Calculated properties

1. hydroxylated monoclinic ZrO2(-111), with 4.5 bridging OH per nm², surface Zr atom (bonded to 6 O, and to Cl of the adsorbate; 1.5 Å below the adsorbate-free surface's top heavy atom) beside intact adsorbed SiH2Cl2, coverage 0.75 per nm²: HSE06 ΔSCF on r2SCAN+rVV10 geometries (remark: its lab check passed, but had no case like this; its calibration, in a metal, may not carry over; at best metastable, as a reacted form is lower; a bond of the surface opens; less sure for a transition metal in a compound) BE(Zr 3d5/2) relative to E_vac of the surface prior to adsorption (single-line experimental calibration) 186.26 eV